According to LDA on r2SCAN+rVV10 geometries, a slab model of the tetragonal HfO$_{2}$ (001) surface (P42/nmc, free-standing, 5 cation layers) (Miller indices referred to a 3.6 × 3.6 × 5.2 Å cell, clean surface) (remark: not checked against measurements) has a ΔE$_{bulk}$ of the parent phase relative to the m-phase (P21/c) of 114.6 meV per cation. According to one-shot HSE06 on r2SCAN+rVV10 orbitals and geometries, a slab model of the tetragonal Hf$_{0.5}$Zr$_{0.5}$O$_{2}$ (112) surface (P42/nmc, free-standing, 3 cation layers) (orientation given for a 3.6 × 3.6 × 5.2 Å bulk cell, Hf planes alternating with Zr planes, adsorbate-free, no symmetry breaking allowed) (remark: not checked against measurements) has a ΔE$_{bulk}$ of the parent phase relative to the m-phase (P21/c) of 125.9 meV per cation. According to r2SCAN on r2SCAN+rVV10 geometries, a vacuum-separated ZrO$_{2}$ (111) slab containing 5 cation planes and constructed from the non-centrosymmetric orthorhombic structure (space group Pca2_1) (polar along c, each face carrying 2 NH in place of 2 O per 46 Å²) (remark: not checked against measurements) has a ΔE$_{bulk}$ of the parent phase relative to the m-phase (P21/c) of 50.0 meV per cation.